DFT results

| compound | symmetry | case | theory | remark | energy of formation [eV] |
|---|---|---|---|---|---|
| Mo4S7Se | P3m1 | neutral H interstitial, 48-atom supercell, referenced to the pure elements | PBE+D3(BJ) | - | 1.56 |
| ZnCd4MgSe6 | Pm | neutral H interstitial, 24-atom supercell, referenced to the pure elements | DFT (LDA) | - | 1.76 |
| spinel Rh2MnO4 | - | neutral O vacancy, 28-atom supercell, referenced to the pure elements | DFT-PBEsol | doubtful | 3.00 |
| GeSi2N4 | Pm | neutral Ge vacancy (site 2 of 2), 42-atom supercell, referenced to the pure elements | DFT-PBEsol | - | 9.40 |
| B2 RuTi | - | neutral Ru vacancy, 32-atom cell, Ru-rich growth conditions | SevenNet-l3i5 (machine-learned potential) | - | 2.63 |
| BaSrTi2O6 | Pm | neutral Ti vacancy, 30-atom cell, from the pure elements | MACE-MPA-0 (machine-learned potential) | - | 13.85 |
| Nb | - | neutral N interstitial, 32-atom supercell, referenced to the pure elements | rSCAN | doubtful: it includes the strain energy of another functional's geometry | -3.14 |
| Zr3HfC4 | Pm-3m | neutral C vacancy (next to 2 Hf and 4 Zr), 32-atom supercell, referenced to the pure elements | DFT-PBEsol | - | 1.21 |
| Cd2PI | P3m1 | neutral P vacancy, 36-atom supercell, referenced to the pure elements | PBE+D3 | doubtful: it includes the strain energy of another functional's geometry | 0.83 |
| InAl2N3 | P3m1 | neutral Al vacancy (site 3 of 4), 48-atom cell, from the pure elements | PET-OMat-S (machine-learned potential) | - | 8.67 |
| Na3Cl2I | P-3m1 | neutral Cl vacancy, 24-atom supercell, referenced to the pure elements | SevenNet-0+D3(BJ) (machine-learned potential) | - | 3.46 |
| Sn6GeSi5 | P1 | neutral Li interstitial, 24-atom supercell, referenced to the pure elements | DFT-PBE | doubtful: it includes the strain energy of another functional's geometry | -0.10 |